Calculated properties

## Zn₃SeTe₂ in No. 119
DFT-LDA results
electron effective mass: 0.08 electron masses

## SrAl₂HfO₆ in No. 123
WC results
electron effective mass: 0.55 electron masses

## InGaN2 in Cm
r2SCAN+D3(BJ) results
electron effective mass: 0.10 electron masses

## Sn₂SSe₃ in No. 12, +2% isotropic strain within the (100) plane
r2SCAN+rVV10 results
electron effective mass: 0.28 electron masses

## zirconium titanate in No. 65, +0.5% isotropic strain within the (001) plane
vdW-DF-C09 results
remark: doubtful
electron effective mass: 0.88 electron masses

## Sc₂AsPO₈ in No. 119, +3% [100] uniaxial strain
GGA-PBE results
remark: doubtful
electron effective mass: 0.90 electron masses

## half-Heusler TiPtGe in F-43m, -0.8% biaxial strain in the (001) plane
GGA-PBE results
remark: doubtful
electron effective mass: 0.53 electron masses

## NaLuTi2O6 in Amm2, at 7.5 GPa
GGA-PBE results
remark: doubtful: the k-points may have missed a band edge, or a crossing of bands
electron effective mass: 1.41 electron masses